According to r²SCAN+rVV10, CrCuRbTe2S (P21/m, #11) has a mean Bader charge (Rb) of 0.79 e, a mean Bader charge (Cu) of 0.20 e, a mean Bader charge (Cr) of 1.23 e, a mean Bader charge (Te) of -0.61 e and a mean Bader charge (S) of -1.00 e.
According to r²SCAN+rVV10, WAgCsS4 (P21/m, #11) has a mean Bader charge (Cs) of 0.84 e, a mean Bader charge (Ag) of 0.40 e, a mean Bader charge (W) of 1.78 e and a mean Bader charge (S) of -0.76 e.
According to DFT-r2SCAN, BaFe2As2 (barium iron arsenide) (I4/mmm, #139) has a mean Bader charge (Ba) of 1.35 e, a mean Bader charge (Fe) of 0.53 e and a mean Bader charge (As) of -1.20 e.
According to DFT-r2SCAN, TiSb (titanium monoantimonide) (P63/mmc, #194) has a mean Bader charge (Ti) of 1.29 e and a mean Bader charge (Sb) of -1.29 e.
At the r²SCAN+rVV10 level, ThCsSe2Cl (P21/m, #11) shows a mean Bader charge (Cs) of 0.83 e, a mean Bader charge (Th) of 2.31 e, a mean Bader charge (Se) of -1.20 e and a mean Bader charge (Cl) of -0.75 e.
At the r²SCAN+rVV10 level, HgIn2ThI6 (R3) shows a mean Bader charge (Hg) of -0.02 e, a mean Bader charge (In) of 0.66 e, a mean Bader charge (Th) of 2.22 e and a mean Bader charge (I) of -0.59 e.
According to r²SCAN+rVV10, Sc2SrSe4 (P2/m, #10) has a mean Bader charge (Sr) of 1.51 e, a mean Bader charge (Sc) of 1.81 e and a mean Bader charge (Se) of -1.28 e.
According to r²SCAN+U, ULiCs2Cl6 (Fm-3m, #225) has a mean Bader charge (Cs) of 0.89 e, a mean Bader charge (Li) of 0.92 e, a mean Bader charge (U) of 2.10 e and a mean Bader charge (Cl) of -0.80 e.
At the DFT-r2SCAN level, InMg5Sc6 (Cmmm, #65) shows a mean Bader charge (Sc) of 1.01 e, a mean Bader charge (Mg) of -0.67 e and a mean Bader charge (In) of -2.72 e.
At the r²SCAN+U+rVV10 level, Ti2Cs3Br9 (Cmc21, #36) shows a mean Bader charge (Cs) of 0.86 e, a mean Bader charge (Ti) of 1.79 e and a mean Bader charge (Br) of -0.68 e.
According to DFT-r2SCAN, GaMn2Hf3 (P4/mmm, #123) has a mean Bader charge (Hf) of 1.16 e, a mean Bader charge (Mn) of -1.19 e and a mean Bader charge (Ga) of -1.10 e.
According to r²SCAN+rVV10, Ag2Ca3Br8 (C2/m, #12) has a mean Bader charge (Ag) of 0.48 e, a mean Bader charge (Ca) of 1.56 e and a mean Bader charge (Br) of -0.71 e.